DFT results

NaCl-type yttrium bismuthide; DFT-PBE; heat of formation -0.92 eV/atom [experiment: formation enthalpy -0.954 eV/atom (NaCl type)]
K5As2O4(N3)3 in P1; r²SCAN+rVV10; heat of formation -0.77 eV/atom